{"formula": "Si: silicon with 3 N added and 1 Si removed, in charge state +1, structure 7404fc", "xc": "r2SCAN", "energy referenced to the starting point [eV]": -1.60}